First-principles data

- Bi4 Ca1 Li8 Sr1 [P2/m, no. 10]: GGA-PBEsol harmonic average of the effective mass of holes over crystal directions 0.173 m_0, VRH shear modulus G 23.83 GPa, Hill-averaged Young's modulus 56.30 GPa, maximum phonon frequency at Γ (simulation cell) 399.7 1/cm, median energy of optical excitations 2.864 eV, alloy formation enthalpy from the R-3m parent compounds Li4SrBi2 and Li4CaBi2 3.312 meV/atom
- K2CuIrH6 [P-3m1]: vdW-DF3-opt1 (remark: doubtful) harmonic average of the effective mass of holes over crystal directions 2.042 m_0
- Mo1 S6 Sn1 W1 [Cm, no. 8]: r²SCAN+D3(BJ) (remark: doubtful) harmonic average of the effective mass of holes over crystal directions 1.293 m_0
- Al3 Ga1 Hg2 Se4 [Cm, no. 8]: r²SCAN harmonic average of the effective mass of holes over crystal directions 0.575 m_0, VRH shear modulus G 10.44 GPa, Hill-averaged Young's modulus 26.63 GPa, maximum phonon frequency at Γ (simulation cell) 454.4 1/cm, alloy formation enthalpy from the C2/m parent compounds HgGa2Se2 and HgAl2Se2 -5.785 meV/atom, Poisson's ratio (Hill) 0.275
- Cd2 Rb2 S1 Se2 [C2/m, no. 12]: GGA-PBEsol (remark: doubtful) harmonic average of the effective mass of holes over crystal directions 0.583 m_0
- Ag1 As1 Li2 S3 Se1 [Cm, no. 8]: HSE harmonic average of the effective mass of holes over crystal directions 1.276 m_0, alloy formation enthalpy from the I-42m parent compounds Li2AgAsS4 and Li2AgAsSe4 2.164 meV/atom
- In2S3 [Cmc21], sheet, 2 layers: r²SCAN+D3(BJ) harmonic average of the effective mass of holes over crystal directions 1.786 m_0
- Ba1 Ca3 La2 Nb2 O12 [Pm, no. 6]: r²SCAN harmonic average of the effective mass of holes over crystal directions 4.954 m_0
- Bi2 F2 O1 S1 [Pmc21, no. 26]: vdW-DF3-opt2 harmonic average of the effective mass of holes over crystal directions 1.268 m_0
- Hf3 S2 Se2 Te2 [C2, no. 5], freestanding sheet, 1-layer slab: rev-vdW-DF2 harmonic average of the effective mass of holes over crystal directions 0.186 m_0
- P2 S6 Ti1 [R3, no. 146], freestanding sheet, N = 2 layers: DFT-LDA harmonic average of the effective mass of holes over crystal directions 0.993 m_0
- Bi1 Si1 Te3 [P-31m, no. 162], freestanding sheet, N = 2 layers: r²SCAN+rVV10 harmonic average of the effective mass of holes over crystal directions 0.658 m_0
- Cl2 O2 W1 [Cc, no. 9]: r²SCAN+rVV10 (remark: doubtful) harmonic average of the effective mass of holes over crystal directions 2.302 m_0
- H3 Li1 S2 [C2/m, no. 12]: PBEsol+D3 (remark: doubtful) harmonic average of the effective mass of holes over crystal directions 1.323 m_0
- Br1 Cl5 Pd1 Tl2 [I4mm, no. 107]: GGA-PBEsol harmonic average of the effective mass of holes over crystal directions 1.035 m_0, maximum phonon frequency at Γ (simulation cell) 342.7 1/cm, VRH shear modulus G 9.05 GPa, Hill-averaged Young's modulus 23.69 GPa, Poisson's ratio (Hill) 0.308, longitudinal wave velocity of the polycrystalline aggregate 2.420 km/s
- Ge1 O4 Pb2 [Fddd, no. 70]: GGA-PBEsol harmonic average of the effective mass of holes over crystal directions 0.973 m_0, maximum phonon frequency at Γ (simulation cell) 710.2 1/cm
- Ag1 O3 P1 S1 Zn1 [P1, no. 1]: HSE harmonic average of the effective mass of holes over crystal directions 2.222 m_0, alloy formation enthalpy from the I-4 parent compounds AgZnPO4 and AgZnPS4 -12.00 meV/atom
- Au2 O3 [Fdd2, no. 43]: GGA-PBEsol harmonic average of the effective mass of holes over crystal directions 2.035 m_0
- As1 Cd6 K3 P5 Rb3 [P31m, no. 157]: HLE17 harmonic average of the effective mass of holes over crystal directions 0.142 m_0
- Cd1 K2 P2 Rb2 [R3m, no. 160]: r²SCAN+D3(BJ) harmonic average of the effective mass of holes over crystal directions 2.613 m_0
- OsHCl6 [C2/m]: r²SCAN+D3(BJ) (remark: doubtful) harmonic average of the effective mass of holes over crystal directions 2.402 m_0
- Cl4 Ga1 O1 Ta1 [C2, no. 5], freestanding sheet, N = 2 layers: r²SCAN+rVV10 harmonic average of the effective mass of holes over crystal directions 0.661 m_0
- Mo1 S1 Se3 Te2 W2 [Cm, no. 8]: rev-vdW-DF2 harmonic average of the effective mass of holes over crystal directions 0.980 m_0, alloy formation enthalpy from the Cm parent compounds W2MoS4Te2 and W2MoSe4Te2 0.359 meV/atom
- Cd2 Mg1 Te8 Zn5 [Cm, no. 8]: optB88-vdW harmonic average of the effective mass of holes over crystal directions 0.218 m_0
- Br3 Cl1 I2 Rb2 Te1 [Cm, no. 8]: GGA-PBEsol harmonic average of the effective mass of holes over crystal directions 1.051 m_0, VRH shear modulus G 4.59 GPa, Hill-averaged Young's modulus 12.04 GPa, maximum phonon frequency at Γ (simulation cell) 235.3 1/cm, alloy formation enthalpy from the I4/m parent compounds Rb2TeBr4I2 and Rb2TeCl4I2 1.294 meV/atom, Poisson's ratio (Hill) 0.310
- ordered K0.4Li0.6Br [C2/m, no. 12]: r²SCAN+D4 harmonic average of the effective mass of holes over crystal directions 1.209 m_0
- Al4 In4 S1 Se7 [Pm, no. 6]: rev-vdW-DF2 harmonic average of the effective mass of holes over crystal directions 1.127 m_0, alloy formation enthalpy from the Pnma parent compounds InAlS2 and InAlSe2 -1.718 meV/atom
- AgBGeO4 [I-4]: HLE17 (remark: doubtful) harmonic average of the effective mass of holes over crystal directions 2.729 m_0
- Cu2HgGeS3Te [Cm]: r²SCAN+SOC (remark: doubtful: the gap is so narrow that the bands may be inverted) harmonic average of the effective mass of holes over crystal directions 0.214 m_0
- ordered MoS1.5Te0.5 [C2/m, no. 12], freestanding sheet, N = 2 layers: r²SCAN+D3(BJ)-ATM harmonic average of the effective mass of holes over crystal directions 2.256 m_0
- SrMgCuF8 [Cm]: GGA-PBEsol (remark: doubtful: the gap is so narrow that the bands may be inverted) harmonic average of the effective mass of holes over crystal directions 3.184 m_0
- Br1 Sb1 Sr2 [I41/amd, no. 141]: r²SCAN+D4+SOC harmonic average of the effective mass of holes over crystal directions 0.443 m_0